Calculated properties

[r2SCAN+rVV10 + harmonic transition-state theory on rescaled r2SCAN geometries and vibrations] copper dialuminide (CuAl2) (No. 140), He diffusing interstitially, in the direction of most rapid transport, [001] (remark: not checked against measurements; most of the impurity would be trapped at vacancies, so a measured diffusivity would be lower): log₁₀ D (D in m²/s) at 100 °C = -14.9, log₁₀ D (D in m²/s) at 400 °C = -11.0, log₁₀ D (D in m²/s) at 800 °C = -9.3, diffusion activation energy Q (from the slope of the Arrhenius plot at 400 °C) = 0.64 eV, log₁₀ of the diffusivity prefactor in m²/s at 400 °C = -6.3
[PBEsol + harmonic transition-state theory on rescaled r2SCAN geometries and vibrations] molybdenum (Mo) (No. 229), He diffusing interstitially (remark: not checked against measurements; rough, as the barrier is comparable to kT; most of the impurity would be trapped at vacancies, so a measured diffusivity would be lower): log₁₀ D (D in m²/s) at 100 °C = -8.2, log₁₀ D (D in m²/s) at 400 °C = -7.7, log₁₀ D (D in m²/s) at 800 °C = -7.5, diffusion activation energy Q (from the slope of the Arrhenius plot at 400 °C) = 0.08 eV, log₁₀ of the diffusivity prefactor in m²/s at 400 °C = -7.2
[r2SCAN+rVV10 + harmonic transition-state theory on rescaled r2SCAN geometries and vibrations] ditantalum nitride (Ta2N) (No. 162), F diffusing interstitially, highest-D direction, (001) in-plane (remark: not checked against measurements; most of the impurity would be trapped at vacancies, so a measured diffusivity would be lower; reaching this path from the most stable site may cost more): log₁₀ D (D in m²/s) at 100 °C = -19.2, log₁₀ D (D in m²/s) at 400 °C = -13.5, log₁₀ D (D in m²/s) at 800 °C = -10.9, diffusion activation energy Q (from the slope of the Arrhenius plot at 400 °C) = 0.95 eV, log₁₀ of the diffusivity prefactor in m²/s at 400 °C = -6.4
[PBEsol + harmonic transition-state theory on rescaled r2SCAN geometries and vibrations] titanium trialuminide (TiAl3) (No. 139), N diffusing interstitially, slowest axis ∥ [001] (remark: not checked against measurements): log₁₀ D (D in m²/s) at 100 °C = -29.6, log₁₀ D (D in m²/s) at 400 °C = -18.6, log₁₀ D (D in m²/s) at 800 °C = -13.5, diffusion activation energy Q (from the slope of the Arrhenius plot at 400 °C) = 1.83 eV, log₁₀ of the diffusivity prefactor in m²/s at 400 °C = -4.9
[PBEsol + harmonic transition-state theory on rescaled r2SCAN geometries and vibrations] dinickel silicide (Ni2Si) (No. 62), F diffusing interstitially, slowest axis ∥ [100] (remark: not checked against measurements; most of the impurity would be trapped at vacancies, so a measured diffusivity would be lower): log₁₀ D (D in m²/s) at 100 °C = -15.3, log₁₀ D (D in m²/s) at 400 °C = -11.5, log₁₀ D (D in m²/s) at 800 °C = -9.8, diffusion activation energy Q (from the slope of the Arrhenius plot at 400 °C) = 0.62 eV, log₁₀ of the diffusivity prefactor in m²/s at 400 °C = -6.8
[r2SCAN+rVV10 + harmonic transition-state theory on rescaled r2SCAN geometries and vibrations] rhodium (Rh) (No. 225), Ar diffusing interstitially (remark: not checked against measurements; the small cell strains the interstitial, raising its energy; the small cell strains the saddle, raising its energy; most of the impurity would be trapped at vacancies, so a measured diffusivity would be lower): log₁₀ D (D in m²/s) at 100 °C = -15.1, log₁₀ D (D in m²/s) at 400 °C = -11.3, log₁₀ D (D in m²/s) at 800 °C = -9.5, diffusion activation energy Q (from the slope of the Arrhenius plot at 400 °C) = 0.65 eV, log₁₀ of the diffusivity prefactor in m²/s at 400 °C = -6.4
[RPBE + harmonic transition-state theory on rescaled r2SCAN geometries and vibrations] rhodium aluminide (RhAl) (No. 221), Cl diffusing interstitially (remark: not checked against measurements; the small cell strains the interstitial, raising its energy; the small cell strains the saddle, raising its energy; most of the impurity would be trapped at vacancies, so a measured diffusivity would be lower): log₁₀ D (D in m²/s) at 100 °C = -11.8, log₁₀ D (D in m²/s) at 400 °C = -9.6, log₁₀ D (D in m²/s) at 800 °C = -8.6, diffusion activation energy Q (from the slope of the Arrhenius plot at 400 °C) = 0.36 eV, log₁₀ of the diffusivity prefactor in m²/s at 400 °C = -6.9
[RPBE + harmonic transition-state theory on rescaled r2SCAN geometries and vibrations] titanium diboride (TiB2) (No. 191), H diffusing interstitially, over-barrier hopping only, D_min direction [001] (remark: not checked against measurements): log₁₀ D (D in m²/s) at 100 °C = -26.3, log₁₀ D (D in m²/s) at 400 °C = -17.2, log₁₀ D (D in m²/s) at 800 °C = -12.9, diffusion activation energy Q (from the slope of the Arrhenius plot at 400 °C) = 1.51 eV, log₁₀ of the diffusivity prefactor in m²/s at 400 °C = -5.8
[r2SCAN+rVV10 + harmonic transition-state theory on rescaled r2SCAN geometries and vibrations] AlMo3 (No. 223), Cl diffusing interstitially (remark: not checked against measurements; most of the impurity would be trapped at vacancies, so a measured diffusivity would be lower): log₁₀ D (D in m²/s) at 100 °C = -10.6, log₁₀ D (D in m²/s) at 400 °C = -8.7, log₁₀ D (D in m²/s) at 800 °C = -7.9, diffusion activation energy Q (from the slope of the Arrhenius plot at 400 °C) = 0.31 eV, log₁₀ of the diffusivity prefactor in m²/s at 400 °C = -6.4
[PBEsol + harmonic transition-state theory on rescaled r2SCAN geometries and vibrations] iridium monosilicide (IrSi) (No. 62), C diffusing interstitially, in the direction of most rapid transport, [001] (remark: not checked against measurements): log₁₀ D (D in m²/s) at 100 °C = -25.8, log₁₀ D (D in m²/s) at 400 °C = -17.0, log₁₀ D (D in m²/s) at 800 °C = -12.9, diffusion activation energy Q (from the slope of the Arrhenius plot at 400 °C) = 1.47 eV, log₁₀ of the diffusivity prefactor in m²/s at 400 °C = -6.0
[PBEsol + harmonic transition-state theory on rescaled r2SCAN geometries and vibrations] titanium nitride (TiN) (No. 225), Cl diffusing interstitially, in its equilibrium configuration Cl kicks out a host N atom and occupies its site (remark: not checked against measurements; the small cell strains the interstitial, raising its energy; the small cell strains the saddle, raising its energy; most of the impurity would be trapped at vacancies, so a measured diffusivity would be lower): log₁₀ D (D in m²/s) at 100 °C = -46.0, log₁₀ D (D in m²/s) at 400 °C = -28.8, log₁₀ D (D in m²/s) at 800 °C = -20.9, diffusion activation energy Q (from the slope of the Arrhenius plot at 400 °C) = 2.84 eV, log₁₀ of the diffusivity prefactor in m²/s at 400 °C = -7.5
[r2SCAN + harmonic transition-state theory] Ti2CN (No. 141), H diffusing interstitially, slowest diffusion direction, in the (001) plane, tunneling neglected (remark: not checked against measurements; most of the impurity would be trapped at vacancies, so a measured diffusivity would be lower): log₁₀ D (D in m²/s) at 100 °C = -13.0, log₁₀ D (D in m²/s) at 400 °C = -10.2, log₁₀ D (D in m²/s) at 800 °C = -8.9, diffusion activation energy Q (from the slope of the Arrhenius plot at 400 °C) = 0.46 eV, log₁₀ of the diffusivity prefactor in m²/s at 400 °C = -6.7